1. SiO2 (P41212), α-cristobalite structure, in tension along [110], other stresses relaxed: DFT (r2SCAN) (remark: past the first instability in r2SCAN) distance between the Si-O neighbours that the load stretches most (at 14.7% tensile strain) 1.615 Å